{"compound": "EuCa6", "space_group": "R-3", "method": "PBEsol", "density of states within about 0.4 eV of the Fermi level [states/eV per atom]": 1.734, "spin polarisation near the Fermi level [%]": 24.71, "largest spin moment on one atom [μB]": 7.120}
{"compound": "Ti2Ni3Cu", "space_group": "P-3m1", "method": "vdW-DF2", "density of states within about 0.4 eV of the Fermi level [states/eV per atom]": 0.878}